r²SCAN run on Zr-Cu-Be compound Zr3CuBe5 (space group P-62m), (11-21) slab finished: E_surf = 1.89 J m-2
r2SCAN+rVV10 run on trinickel phosphide (011) surface (space group Pnma), nonmagnetic calculation finished: E_surf = 2.06 J m-2
r2SCAN+rVV10 run on germanium disulphide (01-18) surface (space group R-3m) finished: E_surf = 0.24 J m-2
r²SCAN run on orthorhombic Pt3Si (011) surface finished: E_surf = 1.51 J m-2
r²SCAN run on barium tin oxide Ba5Sn4O13 (space group P4/mmm), (100) slab finished: E_surf = 1.14 J m-2
r²SCAN run on NbPtAl (space group Cmcm), (001) surface finished: E_surf = 2.27 J m-2
r²SCAN run on neodymium copper oxide NdCuO3 (space group C2/m), (001) slab finished: E_surf = 0.90 J m-2
r2SCAN+rVV10 run on AsPSe3 (010) surface (space group P2_1/c) finished: E_surf = 0.17 J m-2
r²SCAN run on potassium tungsten oxide KWO3 (space group Pn-3), (201) slab (remark: may be polar) finished: E_surf = 0.81 J m-2
r²SCAN run on mercury zinc tin phosphide HgZnSn2P4 (space group I-4), (101) slab (remark: may be polar) finished: E_surf = 0.75 J m-2
r²SCAN run on Cd7Te6S (11-23) surface (space group R3m) finished: E_surf = 0.31 J m-2
r²SCAN run on pyrochlore calcium pyroantimonate (111) surface (remark: may be polar) finished: E_surf = 1.69 J m-2
r2SCAN+rVV10 run on CsY3Te4 (space group R-3m), (01-15) surface finished: E_surf = 0.55 J m-2
r²SCAN run on Sr2Si3O8 (100) surface (space group P2_1/c) finished: E_surf = 0.91 J m-2
r²SCAN run on BaSr2Mg2Cu2P4 (10-12) surface (space group P-3m1) finished: E_surf = 0.70 J m-2
r²SCAN run on iron aluminum boride Fe4AlB4 (space group Immm), (101) slab finished: E_surf = 2.24 J m-2